Computed values

Compound & Symmetry & System & Functional & Result \\
\hline
NiCo$_2$Se$_4$ & C2/m & (010) surface, 5.3 Å film & DFT (LDA) & calculated energy band gap 0.00 eV \\
Ga$_6$Al$_2$NP$_7$ & Cm & neutral interstitial aluminum, 48-atom cell, from the pure elements & DFT (r2SCAN) & energy of formation 4.01 eV \\